First-principles data

a-SiO2 with CH3 bonded to surface Si at 4.1 groups/nm², C atom (in a molecule with no bond to the surface; bonded to 3 H and N; one of 6 alike) of intact adsorbed HfCp(NMe2)3, adsorbate coverage of 0.69 per nm² by r2SCAN ΔSCF on r2SCAN+rVV10 geometries (remark: not checked against measurements; one small patch, and a learned potential made the glass) => core-level C 1s binding-energy shift (relative to C bonded to 3 H and N in gaseous HfCp(NMe2)3) -0.86 eV, initial-state part of the C 1s shift (relative to C bonded to 3 H and N in gaseous HfCp(NMe2)3) -0.12 eV